First-principles data

At the r²SCAN level, the point defect Si_As in zinc-blende InAs (space group F-43m) (defect charge of -1) (remark: the host's gap nearly or wholly closes in this functional) shows a spring constant along the Si–In axis for each of the 4 nearest In atoms of 6.7 eV/Å².